Within DFT-r2SCAN, zinc blende GaN with Ca on 8.33% of the cation sites and Nb on 4.17% of the cation sites (stress-free, one quasi-random Ga42Ca4Nb2N48 cell) (remark: not checked against measurements) is found to have an E − Ewz of 67.5 meV per formula unit.

Within DD-PBE0 on HSE06 geometries, a C_B-S_N pair in cubic BN (charge +1, spin 1/2, about C3v symmetry, nucleus: C with 3 N at 1.46 Å and 1 S at 1.99 Å, part of the defect and with the most spin) is found to have an isotropic HFCC for ¹³C of 111 MHz, a dipolar part of the ¹³C hyperfine interaction, (A∥ − A_iso)/2 of 65.4 MHz and a Voronoi spin population of the atom of 0.486 electrons.

Within r2SCAN+rVV10, the band of the C-C stretch of CH bonded to two C and Co (mixed with the bend of CH bonded to two C and Co; the higher in wavenumber of 2 such; 2 modes per cell) at the reacting site after the step CoCp(CO)2 → Co(C5H5)(CO)* + CO* on adsorbate-free Ru(0001) (cell area 1.0 nm²) (remark: such values missed their lab check in r2SCAN+rVV10; the product may have lower forms) is found to have a lowest harmonic frequency in the band of 1365 1/cm and an ω_harm (highest mode of the band) of 1373 1/cm.

Within DFT-r2SCAN, hydrogen at an interstitial site near the junction of orthorhombic-phase Hf0.5Zr0.5O2(100) and amorphous Al2O3 (0.1 Å into the amorphous Al2O3 from interface 1, bonded to 1 O at charge +1, bonded to 2 Al at charge -1, Fermi level at the VBM of orthorhombic Hf0.5Zr0.5O2, against H2 molecules) (remark: one site in one model; not checked against measurements) is found to have a formation energy of the defect with charge q = +1 of -2.30 eV.